Calculated properties

Crystal  Method  Remark  log10 kf(200 °C) in s⁻¹  log10 kf(300 °C) in s⁻¹  log10 kf(400 °C) in s⁻¹
H-transfer step from adsorbed CH2CHC(O)CHCHCHC to the Ni(111) surface, CH2CHC(O)CHCHCHC* → CH2CHC(O)CHCCHC* + H*  harmonic transition-state theory on r2SCAN+rVV10//rev-vdW-DF2  the same calculation in rev-vdW-DF2 missed its lab check on barriers; close to its periodic image, so may depend on the cell's size  5.8  7.1  8.0